Simulation summary

Within r2SCAN+rVV10, the band of the wag of CH2 bonded to C and Ir (mixed with the rock of CH3 bonded to C; one mode per cell) at the reacting site after the step ZnEt2 → ZnEt* + Et* on pristine Ir(111) (slab model with a cell area of 1.0 nm²) (remark: noisy force constants; the product may have lower forms) is found to have a contrib. of named motion to band of 61 %.
The band of the skeletal bend at CH bonded to two C and Hf (mixed with the bend of CH bonded to two C and Hf; skeletal bend at Hf bonded to 10 C, Cl and O; the higher in wavenumber of 2 such; 4 modes per cell) at the reacting site after the step O-H* + HfCp2Cl2 → O-Hf(C5H5)2Cl* + HCl on hydroxylated (-111) surface of monoclinic HfO2 with 2.3 terminal OH/nm² and 2.3 bridging OH/nm² (slab model with a cell area of 1.3 nm²) was studied in r2SCAN+rVV10 (remark: the product may have lower forms), where its contrib. of named motion to band equals 56 %.